Formula	Symmetry	Method	Width of the hyperbolic range of photon energy [eV]	Chroma C*	Lightness L*	Redness a*	Yellowness b*	Least plasma energy over polarisations [eV]
intermetallic CuGaAl	P4mm	r2SCAN meta-GGA	0.15	6	85	-2	-5	5.20